r2SCAN+D3(BJ)+SOC run on AlBrI2 (P-1) finished: calculated lowest direct bandgap = 3.386 eV